DFT results

Calculations on a C atom (in a molecule with no bond to the surface; bonded to 2 H, N and C; one of 4 alike) of intact adsorbed SiH2(NEt2)2 on amorphous SiO2 with 4.1 OH per nm² (coverage 0.69 per nm²) with r²SCAN+rVV10 (remark: one small patch, and a learned potential made the glass; the surface is metastable, as it has a lower form) yield a bond length C-H of 1.10 Å, a bond length C-N of 1.46 Å, a bond length C-C of 1.52 Å and a height above the adsorbate-free surface's top heavy atom of 0.6 Å.
Calculations on a C atom (in C12H33HfN4; bonded to 3 H and C; C-C 1.53 Å; one of 3 alike) of reacted Hf(NEtMe)4 (turned into C12H33HfN4 (with H from the slab, on O)) on Si(100)(2×1) with 0.5 ML OH and 0.5 ML H paired on each dimer, with OH confined to one side of the row (coverage 0.42 per nm²) with r²SCAN+rVV10 (remark: other products may be lower) yield a bond length C-H of 1.09 Å and a height above the adsorbate-free surface's top heavy atom of 6.1 Å.
Calculations on a C atom (in C2H5S; bonded to 2 H, C and S) of the adsorbed product of the step EtSH → SEt* + H* (EtSH dissociates at a bond to H) on clean (110) surface of molybdenum (coverage 0.89 per nm²) with r²SCAN+rVV10 (remark: the product may have lower forms) yield a bond length C-H of 1.09 Å, a bond length C-C of 1.51 Å, a bond length C-S of 1.85 Å and a height above the adsorbate-free surface's top heavy atom of 3.6 Å.
With r²SCAN+rVV10, we obtain for a C atom (bonded to H, N and C; one of 2 alike) of intact adsorbed pyridine on bare m-HfO$_{2}$(001) surface (coverage 0.95 per nm²) (remark: the surface is metastable, as it has a lower form; a bond of the surface opens) a bond length C-H of 1.09 Å, a bond length C-N of 1.35 Å, a bond length C-C of 1.38 Å and a height above the adsorbate-free surface's top heavy atom of 1.4 Å.